Simulation summary

At the HSE06 level, Ga2SiS in I-42d (remark: doubtful: two programs disagree under PBEsol) shows a volume of 21.7 Å³/atom.
At the PBEsol level, Au3Ba2Ge in Pmm2, No. 25 shows a formation energy of -0.65 eV/atom.
At the LDA level, WMoRb2Br12 in R-3m, No. 166 shows a density of states within about 0.4 eV of the Fermi level of 0.580 states/eV per atom, a spin polarisation near the Fermi level of 51.65 % and a largest spin moment on one atom of 1.135 μB.
At the HSE06 level, Nb2O5 in P-1, No. 2 shows a calculated widest gap near the Fermi level of 3.855 eV and a calculated gap between filled and empty levels of 3.855 eV. Measurements on Nb2O5 (phase not stated) find a band gap of 3.48 eV.
According to r2SCAN+SOC, the (100) face of BiScS3 in P21/m, No. 11 (18.3 Å film) (remark: doubtful: it includes the strain energy of another functional's geometry) has a surface energy of 0.59 J/m2.
According to HSE06, the (101) face of ZnCu2CaBa2O6 in P4/mmm, No. 123 (7.3 Å film) has a work function of 4.06 eV.
At the PET-OMat-S (machine-learned potential) level, Co_Ta in MAX-phase GaTa2C (1 in 16) shows a substitution energy of 1.78 eV.
At the PBEsol level, the (010) face of In2Au3Sb in Cmcm, No. 63 (11.1 Å film) shows a surface energy of 0.72 J/m2.
According to HISS, the (10-10) face of CuAgF6 in R-3, No. 148 (6.1 Å film) has a calculated band gap of 2.17 eV.
According to PBEsol, the (110) surface of MnFe2PtNi2 in P4mm (5.6 Å film) (remark: not the ground state) has a density of states within about 0.2 eV of the Fermi level of 0.936 states/eV per atom and a largest spin moment on one atom of 3.990 μB.
At the PBEsol level, the (100) surface of SrLaSi4 in I-4m2 (4.4 Å film) shows a surface energy of 1.09 J/m2.
According to r2SCAN, Fe3In in P63/mmc (remark: doubtful: two programs disagree under PBEsol) has a shortest distance between two atoms of 2.464 Å.
At the r2SCAN level, Ga5Co2Hf in I4/mmm, No. 139 shows a formation energy of -0.31 eV/atom.
At the HSE06 level, the (11-20) face of In3CuAg4 in P3m1, No. 156 (7.7 Å film) (remark: doubtful) shows a density of states within about 0.2 eV of the Fermi level of 0.317 states/eV per atom.
According to r2SCAN, AuPt in P63/mmc, No. 194 has a lattice constant a of 2.810 Å and a lattice constant c of 9.559 Å.
According to PET-OMAD-S (machine-learned potential), VY2AsO8 in I-4m2, No. 119 has a volume of 13.2 Å³/atom.